α-cristobalite SiO2(101) with 2.4 OSiMe3 and 2.4 OH per nm², etch step (*O)Si(CH3)3 + HF(g) + HF(g) → (*O)SiF(CH3)2 + CH4(g) + HF(g) (HF replacing CH3, with a second HF as the proton's relay), 1.63 nm² cell by transition-state theory on ωB97M-V//r2SCAN+rVV10 with a CCSD(T) cluster correction (remark: r2SCAN+rVV10 missed its lab check on barriers; a higher saddle may lie on the way) → log10 of the rate coefficient in s⁻¹ for crossing the activation barrier from the adsorbed state, 25 °C -23.9, log10 of the rate coefficient in s⁻¹ for crossing the activation barrier from the adsorbed state, 250 °C -8.2, log10 of the rate coefficient in s⁻¹ for crossing the activation barrier from the adsorbed state, 600 °C 0.1